DFT results

Within ensemble Monte Carlo (on r²SCAN's valleys corrected by HSE06), ordered In$_{0.5}$Ga$_{0.5}$P (#33) is found to have an electron drift velocity reduction from E$_{peak}$ to 2E_peak of 22 %, an electron v$_d$,max of 1.48 10⁷ cm/s, a field E at which electron v$_d$ reaches 90% of v$_{max}$ of 7.0 kV/cm, a Monte Carlo electron mobility along the field of 3100 cm² V⁻¹ s⁻¹, a threshold field E$_{th}$ for peak electron velocity of 11 kV/cm and an average energy per electron in an electric field of 20 kV/cm of 0.177 eV.